## Mo(NH3)(CO)3 adsorbed on Mo/N-terminated β-Mo2N(001)
rev-vdW-DF2 results
shortest bond from adsorbate Mo to surface N: 2.20 Å
shortest bond from adsorbate Mo to surface Mo: 2.75 Å
shortest bond from adsorbate C to surface Mo: 2.00 Å
shortest bond from adsorbate O to surface Mo: 2.26 Å
longest Mo-C bond length within the adsorbate: 2.13 Å
longest C-O bond length within the adsorbate: 1.36 Å